{"formula": "MgHgZn2Te4(11-20)", "sg": "P3m1, trigonal", "case": "8.8 Å thick film", "xc": "hybrid DFT (HSE06)", "average distance from each atom to its closest neighbor [Å]": 2.657, "vertical distance between the film's topmost and bottommost nuclei [Å]": 7.421, "minimum interatomic distance [Å]": 2.583}
{"formula": "Y3AgZn2", "sg": "P4/mmm, tetragonal", "xc": "OFR2", "volume [A^3/atom]": 22.4}
{"formula": "Hf2CN", "sg": "R3m", "case": "neutral N vacancy, 28-atom cell", "xc": "hybrid DFT (HSE06)", "density of electronic states g(E) within roughly 0.4 eV on either side of the Fermi level [states/eV per atom]": 0.307}
{"formula": "B2 RuAl", "sg": "Pm-3m", "case": "Sb substituting for Al, 25% Sb", "xc": "PBEsol+DMFT", "maximum PM-phase persistent d-shell moment [μB]": 0.061, "max. instantaneous d moment [μB]": 1.380}
{"formula": "VRh", "sg": "P4/mmm", "case": "(101) surface, 10.8 Å film", "xc": "hybrid DFT (HSE06)", "remark": "doubtful: it includes the strain energy of another functional's geometry", "surface energy γ [J m-2]": 2.26}
{"formula": "ScHfPt4In2", "sg": "P-6m2, hexagonal", "case": "neutral In_{Pt} center (next to 1 Hf, 3 In, 4 Pt and 3 Sc), 32 atoms per supercell, pure elements as reference", "xc": "r2SCAN+SOC", "remark": "doubtful: it includes the strain energy of another functional's geometry", "ΔEf [eV]": 0.98}
{"formula": "Ba2Mg4Sn3Sb", "sg": "P-4m2, tetragonal", "case": "Bi_{Sb} center, 1 out of 4", "xc": "r2SCAN+SOC", "remark": "doubtful: it includes the strain energy of another functional's geometry", "substitution energy [eV]": 0.29}
{"formula": "Hg2Zn3Se2Te3", "sg": "R3m, rhombohedral", "xc": "DFT (PBEsol)", "c44 [GPa]": 17.14, "Poisson's ratio (Voigt–Reuss–Hill average)": 0.328, "polycrystalline P-wave velocity [km/s]": 3.387, "polycrystalline transverse sound velocity [km/s]": 1.713, "θD from the mean sound velocity [K]": 187.8}
{"formula": "CdHgSSe(100)", "sg": "Pmn2_1, orthorhombic", "case": "6.3 Å thick film", "xc": "DFT (LDA)", "calculated direct band gap [eV]": 1.393}
{"formula": "SrCa2NSb", "sg": "P4/mmm, tetragonal", "xc": "DFT (PBEsol)", "Voigt–Reuss–Hill shear modulus [GPa]": 48.14, "Young's modulus (Voigt–Reuss–Hill average) [GPa]": 113.0, "c11 [GPa]": 123.9, "c12 [GPa]": 33.24, "c13 [GPa]": 19.87, "c33 [GPa]": 126.4}
{"formula": "BaSrCa2Sn2", "sg": "Pmn2_1, orthorhombic", "xc": "hybrid DFT (HSE06)", "density ρ [g/cm^3]": 4.075, "average distance from each atom to its closest neighbor [Å]": 3.343, "unit cell dimension a [Å]": 5.243, "lattice constant b [Å]": 8.682, "cell length c [Å]": 9.712, "average nearest-neighbor distance around Ba (CN = 16) [Å]": 4.059}
{"formula": "Ti2CuH2", "sg": "I4/mmm, tetragonal", "case": "Ni_{Cu} center, 1 out of 5", "xc": "AM05", "density of electronic states g(E) within roughly 0.4 eV on either side of the Fermi level [states/eV per atom]": 0.778}
{"formula": "TaW3S2Se6", "sg": "Pm, monoclinic", "case": "I_{Se} center (site 5 of 6), 1 out of 12", "xc": "optB88-vdW", "remark": "doubtful: it includes the strain energy of another functional's geometry", "substitution energy [eV]": 1.46}
{"formula": "CuHgSeBr", "sg": "Pmma", "case": "Sb substituting for Hg (site 2 of 2), 1 in 8", "xc": "AM05", "remark": "doubtful: it includes the strain energy of another functional's geometry", "substitution energy [eV]": 1.64}
{"formula": "Mg5Cu(10-10)", "sg": "P-62m, hexagonal", "case": "18.4 Å thick film", "xc": "hybrid DFT (HSE06)", "calculated bandgap energy [eV]": 0.00}
{"formula": "Ag14GaSn", "sg": "Amm2, orthorhombic", "case": "neutral Ag_{i} center, supercell of 32 atoms", "xc": "SG4", "density of electronic states g(E) within roughly 0.4 eV on either side of the Fermi level [states/eV per atom]": 0.258}